{"formula": "FeSbSe", "sg": "P21/c", "measured": "density = 7.65 g/cm³ (arsenopyrite type, 298 K, X-ray density)", "xc": "optB88-vdW", "density [g/cm³]": 7.70, "energy above competing phases [meV/atom]": -70}
{"formula": "PbHf24Si7O64", "sg": "P1", "xc": "r²SCAN", "formation energy [eV per atom]": -3.5}